{"formula": "Cs2EuNb6Br18", "sg": "R-3", "xc": "r2SCAN+rVV10", "J_s [T]": 0.10}
{"formula": "Na2Mn2Cl3F3", "sg": "R32", "xc": "r2SCAN+U", "EFG tensor eigenvalue V_zz for F [×10²¹ V/m²]": -3.07, "η_Q(F)": 0.61}